Within r2SCAN+U shifted to the HSE06 gap, O2V (#9) is found to have a computed absorption onset relative to the band gap of 0.01 eV, a direct absorption edge (α = 10 μm⁻¹) of 2.38 eV, a direct-transition absorption coefficient α(589 nm) of 0.00 per μm and a theoretical maximum power conversion efficiency of a 0.5 μm thick solar cell from direct absorption of 20.0 %.